Simulation summary

Compound & Symmetry & Method & Volume [Å³ per atom] \\
\hline
monoclinic BiFe3O6 & P21/c, monoclinic & r²SCAN+U+rVV10 & 11.4 \\